Computed values

Q: What does DFT-r2SCAN give for a Cu3O4(11-1) slab (P21/c, #14)?
A: The work function is 6.3 eV.

Q: What does DFT-r2SCAN give for a cobalt disulphide(201) slab (Pa-3, #205)?
A: The work function is 5.2 eV.